DFT results

Q: What does r²SCAN+rVV10 give for Hf(NMe2)4 adsorbed on bare InP(110) (associative (non-dissociative) adsorption at 0.68 nm⁻²)?
A: The surface deformation energy is 0.38 eV, the E_def(adsorbate) is 1.26 eV, the adsorbate-surface interaction energy relative to the deformed fragments is -3.75 eV and the nonlocal dispersion contribution to the adsorption energy is -0.82 eV.